First-principles data

formula, case, theory, remark, ⁶⁷Zn isotropic hyperfine parameter A_iso [MHz], smallest-magnitude ⁶⁷Zn A-tensor principal component [MHz], principal value of A(⁶⁷Zn) with the second-largest magnitude [MHz], principal value of A(⁶⁷Zn) with the largest magnitude [MHz]
amorphous InGaZnO₄ generated with a cooling rate of 3 K/ps, "Zn atom (neighbours O at 1.93, 1.98, 2.09 and 2.17 Å; nearest metal In at 3.07 Å; 3.97 Å from the defect) at an O vacancy (charge +1; the missing O was bonded to 2 In, 1 Ga and 1 Zn; nearest metals Zn at 1.8 Å, In at 2.0 Å, Ga at 2.1 Å, In at 3.1 Å and Ga at 3.6 Å)", HSE06 on r2SCAN geometries, not checked against measurements; a learned potential made the glass; it may ionize in a larger cell; the isotropic part lacks core polarization; this form is never the stable one in HSE06, 24.6, 24.0, 24.1, 25.6